Within GW (G0W0@HSE06), AlTaO4 (F-43m) (on the lattice of AlVO4) is found to have a computed direct band gap of 8.007 eV.
15R-zinc sulfide ([1-100] axis strained by -4.5%, remaining dimensions unchanged) was studied in DFT-r2SCAN, where its computed direct band gap equals 2.779 eV. Experiment gives unstrained ZnS (zinc blende, F-43m) a band gap of 3.7 eV.
Within DFT-HSE06, Mg2Sn4Te2SSe3 (Cm) (remark: doubtful: the k-points may have missed a band edge, or a crossing of bands) is found to have a computed direct band gap of 0.217 eV.
Ge<sub>2</sub>BiSbS<sub>5</sub> (Cm, no. 8) (using the Ge<sub>2</sub>BiSbSe<sub>5</sub> cell parameters) was studied in WC, where its computed direct band gap equals 0.609 eV.
Within DFT-HSE06, SnZrSi2O7 (C2) is found to have a computed direct band gap of 4.189 eV.
Within DFT-HSE06, B<sub>2</sub>PAs (P-4m2, no. 115) (pressurized to 4 GPa) is found to have a computed direct band gap of 1.998 eV.
Within DFT-PBEsol, TlInSeCl6 (I-4) (-2.4% uniaxial strain along [001]) is found to have a computed direct band gap of 2.223 eV.
ZnAlAsS (R3m, no. 160) was studied in DFT-r2SCAN, where its computed direct band gap equals 1.817 eV.
RbMgTlF<sub>4</sub> (I4mm, no. 107) (+1.2% (001) biaxial strain) was studied in DFT-HSE06, where its computed direct band gap equals 5.438 eV.
CaSnF<sub>6</sub> (P312, no. 149) was studied in QSGW, where its computed direct band gap equals 12.11 eV.
Cd4S3Se (P-4m2) was studied in TASK, where its computed direct band gap equals 2.336 eV.
Al<sub>5</sub>PAsSb<sub>3</sub> (Imm2, no. 44) (pressurized to 2 GPa) was studied in MS0, where its computed direct band gap equals 1.373 eV.
sulfur dioxide (P2<sub>1</sub>, no. 4) (pressurized to 1.5 GPa) was studied in DD-r2SCANH, where its computed direct band gap equals 7.092 eV.
Sr<sub>4</sub>SeS<sub>2</sub>Te (Pmmm, no. 47) was studied in DFT-HSE06, where its computed direct band gap equals 2.867 eV.
AgInTe2 (I-42d) (-0.8% biaxial strain in the (100) plane) was studied in M11, where its computed direct band gap equals 5.050 eV. Experimentally, unstrained AgInTe2 (I-42d) has a smallest direct gap of 1.12 eV (300 K, absorption).
W<sub>3</sub>MoS<sub>5</sub>Se<sub>3</sub> (P3m1, no. 156) (+1.6% axial strain in the [11-20] direction) was studied in B3LYP, where its computed direct band gap equals 1.809 eV.